Relaxed structures from a DFT study of the aqueous equilibrium [WOF(OH)2(H2O)2] ⇌ [WOF(OH)3]⁻ + H2O + H⁺

They can include metastable forms and fragments. Learned potentials proposed many of the starting structures.

A dissolved species (1 F, 3 H, 4 O and 1 W atoms, charge -1, doublet), relaxed in B3LYP-D4 in a continuum of water:
9
pbc="F F F"
W -0.131 0.297 0.295
F 1.271 0.449 1.695
O -1.177 1.652 0.566
O -0.91 -0.673 -1.239
O 1.345 0.745 -0.943
O -0.689 -1.278 1.353
H -1.265 -1.89 0.868
H 2.133 1.085 -0.49
H -0.576 -0.387 -2.104

A dissolved species (1 F, 5 H, 5 O and 1 W atoms, charge -1, doublet), relaxed in B3LYP-D4 in a continuum of water:
12
pbc="F F F"
W 0.58 0.222 0.576
F 0.426 -1.666 1.204
O 1.873 0.779 1.588
O 0.129 1.838 -0.482
O 1.51 -0.475 -1.05
O -1.068 0.614 1.637
O -1.28 -0.74 -0.826
H 0.601 1.908 -1.327
H 1.732 -1.417 -1.001
H -1.354 -0.121 2.201
H -1.054 -0.722 -1.77
H -2.095 -0.218 -0.751

A dissolved species (1 F, 3 H, 4 O and 1 W atoms, charge -1, doublet), relaxed in B3LYP-D4 in a continuum of water:
9
pbc="F F F"
W -0.189 0.052 0.518
F -1.1 1.65 1.271
O 1.263 1.354 0.196
O -1.975 -0.312 -0.25
O 0.127 -0.937 1.906
O 0.462 -1 -1.025
H 1.977 1.072 -0.397
H -1.963 -0.972 -0.962
H 1.399 -0.906 -1.259

A dissolved species (1 F, 5 H, 5 O and 1 W atoms, charge -1, doublet), relaxed in B3LYP-D4 in a continuum of water:
12
pbc="F F F"
W -0.092 0.882 0.219
F 1.322 1.761 -0.884
O -1.11 -0.607 1.045
O -1.08 0.654 -1.503
O 1.381 0.422 1.489
O -0.828 2.282 0.929
O 1.07 -1.051 -0.896
H -1.901 -0.907 0.57
H -1.846 0.059 -1.489
H 1.138 -0.238 2.157
H 0.451 -1.618 -1.385
H 1.495 -1.639 -0.252

A dissolved species with 12 outer waters (1 F, 29 H, 17 O and 1 W atoms, charge -1, doublet), relaxed in B3LYP-D4 in a continuum of water:
48
pbc="F F F"
W 0.65 -0.667 0.521
F 0.264 -2.543 1.037
O 2.041 -0.408 1.508
O 0.503 1.121 -0.374
O 1.367 -1.435 -1.194
O -0.867 -0.118 1.736
O -1.394 -1.095 -0.813
H 1.271 1.369 -0.945
H 1.166 -2.393 -1.288
H -1.396 -0.895 2.029
H -1.183 -1.021 -1.773
H -2.059 -0.396 -0.612
O 1.031 3.25 2.956
H 0.405 3.335 2.196
H 0.724 2.434 3.418
O 2.639 1.902 -1.952
H 2.298 2.088 -2.84
H 3.124 1.043 -2.041
O 0.407 -4.101 -1.559
H 0.189 -4.244 -2.492
H -0.461 -4.036 -1.108
O -0.59 3.305 0.727
H -0.184 2.493 0.315
H -1.513 3.053 0.88
O -1.023 1.847 -2.551
H -0.592 1.598 -1.698
H -1.973 1.798 -2.367
O -2.835 0.996 0.277
H -2.146 0.727 0.941
H -3.684 0.784 0.692
O 3.409 2.71 1.675
H 3.837 3.573 1.578
H 2.561 2.907 2.148
O 3.778 -0.584 -1.967
H 3.968 -0.939 -2.848
H 2.905 -0.987 -1.704
O -0.252 -0.746 -3.322
H 0.485 -0.896 -2.684
H -0.47 0.208 -3.233
O -2.141 -3.632 -0.223
H -1.949 -2.699 -0.492
H -2.937 -3.882 -0.714
O -2.511 -2.357 2.341
H -2.446 -2.88 1.513
H -3.444 -2.1 2.398
O 0.057 0.905 4.069
H -0.304 0.521 3.225
H -0.723 1.089 4.613

A dissolved species with 12 outer waters (1 F, 29 H, 17 O and 1 W atoms, charge -1, doublet), relaxed in B3LYP-D4 in a continuum of water:
48
pbc="F F F"
W 0.954 -0.444 0.328
F 0.389 -2.343 0.635
O 2.3 -0.391 1.423
O 0.905 1.427 -0.385
O 1.838 -0.968 -1.387
O -0.557 0.044 1.551
O -0.929 -0.736 -1.202
H 1.256 1.499 -1.296
H 1.73 -1.899 -1.685
H -0.518 0.957 1.915
H -0.912 -0.109 -1.965
H -1.774 -0.518 -0.726
O 1.715 1.038 -3.181
H 1.803 0.207 -2.645
H 0.754 1.11 -3.351
O 1.462 -3.605 -2.34
H 1.8 -3.682 -3.244
H 0.481 -3.555 -2.436
O -1.102 1.213 -3.155
H -1.406 1.808 -2.426
H -1.84 1.149 -3.78
O -2.965 -0.005 0.411
H -3.452 -0.829 0.648
H -2.161 -0.001 0.997
O 2.453 1.949 3.011
H 2.563 2.56 2.241
H 2.435 1.063 2.588
O -1.602 2.48 -0.767
H -0.707 2.133 -0.526
H -2.218 1.836 -0.378
O -1.267 -3.215 -2.3
H -1.82 -3.18 -3.095
H -1.195 -2.282 -1.975
O -0.274 2.525 2.84
H -0.726 2.479 3.696
H 0.674 2.345 3.041
O -4.071 -2.451 1.079
H -3.291 -3.005 0.813
H -4.797 -2.75 0.51
O -1.846 -3.872 0.358
H -1.065 -3.332 0.605
H -1.819 -3.832 -0.622
O 2.429 3.403 0.696
H 1.83 2.717 0.301
H 1.876 4.194 0.788
O 4.581 2.12 4.76
H 4.275 2.675 5.492
H 3.81 2.073 4.144

A dissolved species with 12 outer waters (1 F, 27 H, 16 O and 1 W atoms, charge -1, doublet), relaxed in B3LYP-D4 in a continuum of water:
45
pbc="F F F"
W 0.094 0.966 -1.651
F -1.591 2.04 -1.624
O 0.735 2.396 -0.463
O 0.584 1.135 -3.297
O -1.143 -0.538 -1.296
O 1.507 -0.214 -0.871
H 1.669 2.392 -0.131
H -0.68 -1.39 -1.097
H 1.321 -1.166 -0.988
O -0.096 -2.749 1.928
H -1.025 -2.595 2.154
H 0.333 -1.858 1.99
O -3.091 -1.708 -2.756
H -2.443 -1.167 -2.236
H -3.941 -1.581 -2.308
O 1.213 -0.344 1.89
H 0.619 0.414 2.106
H 1.341 -0.264 0.914
O 3.849 -0.672 2.532
H 2.88 -0.494 2.439
H 4.181 0.034 3.106
O -0.3 4.909 -0.211
H -0.932 4.842 0.519
H 0.056 3.992 -0.315
O -1.778 -4.101 -2.255
H -2.345 -4.695 -1.741
H -2.335 -3.303 -2.434
O -2.494 -0.043 1.044
H -2.005 -0.296 0.221
H -2.589 -0.863 1.552
O -0.581 1.769 2.016
H -1.314 1.183 1.721
H -0.189 2.102 1.181
O 4.135 0.119 -0.161
H 4.145 -0.227 0.759
H 3.214 -0.054 -0.475
O 0.243 -2.858 -0.818
H -0.432 -3.412 -1.276
H 0.075 -2.951 0.15
O 3.309 2.654 0.414
H 3.715 1.768 0.23
H 3.326 2.74 1.379
O -4.131 1.468 -0.713
H -3.818 0.891 0.011
H -3.292 1.729 -1.141

A dissolved species with 12 outer waters (1 F, 27 H, 16 O and 1 W atoms, charge -1, doublet), relaxed in B3LYP-D4 in a continuum of water:
45
pbc="F F F"
W -0.609 1.024 -0.601
F -2.261 1.955 -0.045
O 0.261 2.417 0.479
O -0.556 1.329 -2.313
O -1.633 -0.589 -0.094
O 1.017 -0.082 -0.281
H 1.219 2.327 0.699
H -1.067 -1.394 -0.022
H 0.865 -1.048 -0.36
O -2.875 -1.871 -2.258
H -2.326 -1.519 -2.997
H -2.575 -1.342 -1.485
O -0.634 4.969 0.855
H -0.091 5.325 1.573
H -0.307 4.043 0.731
O 2.93 2.219 1.312
H 2.731 1.465 1.899
H 3.277 1.796 0.495
O -1.634 -4.202 -1.508
H -2.273 -4.741 -1.017
H -2.145 -3.407 -1.809
O 2.069 1.81 -3.444
H 1.154 1.682 -3.127
H 2.616 1.508 -2.687
O -0.487 1.557 3.142
H -1.237 0.942 2.961
H -0.331 2.002 2.284
O 3.364 0.886 -1.1
H 4.033 0.191 -1.19
H 2.527 0.423 -0.82
O 1.574 -0.193 2.457
H 0.878 0.405 2.82
H 1.415 -0.154 1.485
O -1.2 -0.69 -4.162
H -0.406 -1.225 -4.313
H -0.907 0.028 -3.559
O 0.408 -2.696 2.715
H -0.456 -2.556 3.132
H 0.829 -1.8 2.703
O -2.501 -0.268 2.509
H -2.245 -0.432 1.568
H -2.325 -1.105 2.964
O 0.169 -2.723 -0.045
H -0.442 -3.371 -0.47
H 0.184 -2.895 0.925
